Simulation summary

Crystal; Space group; Theory; Heat of formation [eV/atom]
ThMnCo2Ni2; Cmmm; r2SCAN; -0.2
orthorhombic K3Te7 (potassium telluride); Cmmm, No. 65; PBEsol; -0.5